DFT results

When Mn diffusing interstitially in Nb2N (niobium nitride) [No. 162] is calculated with r²SCAN, the Bader atomic charge of manganese in the transition-state configuration is -0.72 e, the Mn magnetic moment at the saddle point is 0 μ_B, the saddle-point relaxation volume is 12.3 Å³ and the closest Mn-Nb contact in the saddle-point configuration is 2.04 Å. When Mn diffusing interstitially in NiSi2 (nickel silicide) [No. 225] is calculated with r²SCAN, the Bader atomic charge of manganese in the transition-state configuration is 0.30 e, the Mn magnetic moment at the saddle point is 2.75 μ_B, the saddle-point relaxation volume is 15.7 Å³, the closest Mn-Si contact in the saddle-point configuration is 2.22 Å and the closest Mn-Ni contact in the saddle-point configuration is 2.38 Å.